DFT results

| Crystal | System | Theory | Remark | Result |
|---|---|---|---|---|
| freestanding HfO$_{2}$ membrane with (101) faces and 10 cation layers, derived from the polar oIII polymorph (Pca2_1) | polar c axis, bare surfaces | r2SCAN+rVV10 | not checked against measurements; it may have no barrier to the lower form; only metastable | vacuum level offset ΔE$_{vac}$ (positive polar face minus negative polar face) -3.56 eV |
| a-In-Zn-O (In:Zn = 1:1) containing an H_i defect | defect charge -1, H bridging In and Zn at 1.80 and 1.90 Å respectively, H to nearest O 2.70 Å | r²SCAN | a learned potential made the glass; this method's wavenumbers just missed their lab check | maximum harmonic vibrational wavenumber of H 1536 cm-1; net charge on H by Bader partitioning -0.40 e |
| amorphous gallium zinc oxide with an atomic Ga:Zn ratio of 1:1 | O atom (bonded to 2 Ga and 2 Zn; 3.13 Å from the defect) at an O vacancy holding one H (charge +1; as H on metal; the missing O was bonded to 2 Ga and 2 Zn; nearest metals Zn at 1.8 Å, Zn at 2.0 Å, Ga at 2.5 Å, Zn at 3.0 Å and Ga at 3.0 Å) | r²SCAN | not checked against measurements; a learned potential made the glass; without the cell's charged background, about 0.2 eV higher per unit of positive charge; with the core hole its sign may differ | O 1s binding energy shift in the initial-state approximation, relative to the O mean in the pristine film 0.50 eV; initial-state ΔBE(O 1s) vs. the same atom without the defect -0.10 eV |
| otherwise H-terminated Si(001)-(2×1) with rebonded SB steps | reaction SiHCl3(g) → SiHCl2* + Cl* (dissociative adsorption) at the two atoms of the upper terrace's last dimer (bare Si and bare Si), 4.73 nm² supercell | RPBE//r2SCAN+rVV10 | r2SCAN+rVV10 missed its lab check on barriers; a bare dimer is flat rather than buckled in some state | activation energy from the adsorbed state 0.17 eV; E$_{TS}$ − E(separated reactants) 0.43 eV; barrier for the reverse reaction 2.11 eV; energetic span of the reaction path (largest rise from any state to a later one) 0.43 eV |
| monoclinic Hf$_{0.5}$Zr$_{0.5}$O$_{2}$, space group P21/c, doped with gallium (12.5% of cation sites) and containing 3.12% compensating oxygen vacancies | epitaxially strained to the (001) plane of the polar phase at 0% biaxial strain, in its own lowest-energy orientation, single Hf$_{14}$Zr$_{14}$Ga$_{4}$O$_{62}$ SQS | GGA-PBEsol | not checked against measurements | mean static dielectric constant at fixed strain 18.9; out-of-plane static permittivity at fixed strain, long axis along the film normal and twofold axis in plane 16.5; mean high-frequency relative permittivity 5.01; smallest principal static relative permittivity, strain-clamped 16.4; intermediate principal static dielectric constant (strain-clamped) 20.0; maximum principal static dielectric constant, strain-clamped 20.4 |
| O vacancy with added NH near the interface of amorphous Al$_{2}$O$_{3}$ on amorphous InGaZnO$_{4}$ | in the amorphous Al$_{2}$O$_{3}$, 5.1 Å away from interface 1 | HISS | one site in one model; a nearby site is lower; a lower state of another sort isn't counted; a lower structure may be missing; not checked against measurements | binding energy (positive if bound) relative to a free NH radical, charge +2 before and after 2.09 eV; E$_{b}$ vs. free NH radical (E$_{F}$ = E$_{VBM}$ of a-InGaZnO$_{4}$, positive if bound) 2.09 eV; energy gained on binding a free NH radical with the Fermi energy at midgap in amorphous InGaZnO$_{4}$ 2.38 eV; BE w.r.t. free NH radical (E$_{F}$ at amorphous InGaZnO$_{4}$ CB minimum, positive = bound) 5.93 eV |
| free-standing (100) film of 4 cation layers cut from body-centred tetragonal (P42/mnm) AlN | 5.3 x 5.3 x 3.1 Å reference cell for hkl, uncovered surfaces | r2SCAN+rVV10 | this method missed its lab check | deviation of the cation interplanar spacing d_1,2 from its bulk value (planes indexed from the surface, averaged over the two film surfaces) -5.7 %; deviation of the cation interplanar spacing d_2,3 from its bulk value (planes indexed from the surface, averaged over the two film surfaces) -2.3 % |
| p(2×2) asymmetric-dimer structure of clean Si$_{0.5}$Ge$_{0.5}$(100) | Ge2H6 adsorbed, surface cell area 1.22 nm² | transition-state theory on rev-vdW-DF2//r2SCAN+rVV10 | not checked against measurements; one random arrangement of the alloy | E$_{a}$(molecular desorption, 250 °C) in the Arrhenius rate law 0.50 eV; log10 of the molecular desorption rate constant in s⁻¹ at 150 °C 10.1; log10 of the molecular desorption rate constant in s⁻¹ at 250 °C 11.3; log10 of the molecular desorption rate constant in s⁻¹ at 350 °C 12.0; log10 of the molecular desorption rate constant in s⁻¹ at 450 °C 12.5 |
| Al(NMe2)3 adsorbed on bare anatase TiO2(101) | molecular adsorbate, areal density 0.86 nm⁻² | RPBE-D3//r2SCAN+rVV10 | not checked against measurements; the gap nearly closes, so it's sensitive to the cell and method; counts from the monomer, though the vapour can be largely dimers; at best metastable, as a reacted form is lower in r2SCAN+rVV10 | ΔE$_{ads}$ (negative means binding) -2.62 eV |
| Al$_{0.67}$Sc$_{0.33}$N (wurtzite), Y content 8.33% of cation sites | film orientation (0001), -1% biaxial strain, Al$_{28}$Sc$_{16}$Y$_{4}$N$_{48}$ simulation cell, one quasi-random structure | r2SCAN+rVV10 | not checked against measurements | a-axis lattice parameter 3.293 angstrom; unit-cell parameter c 5.088 angstrom |
| a-InGaZnO (In:Ga:Zn = 5:1:3) | Zn atom (bonded to 4 O; 3.24 Å from the defect) at an O vacancy (charge 0; the missing O was bonded to 1 Ga and 2 Zn; nearest metals Ga at 1.6 Å, Zn at 1.7 Å, Zn at 1.7 Å, Zn at 3.0 Å and Zn at 3.2 Å) | HSE06 on r2SCAN geometries | such values missed their lab check; a learned potential made the glass | nuclear quadrupole coupling constant C_Q of ⁶⁷Zn 26.1 MHz |
| the gas-phase dissociation MoF3Cl → MoF2Cl + F | - | r2SCAN-D4//ωB97X-D3(BJ) | not checked against measurements | dissociation energy at 0 K 4.79 eV |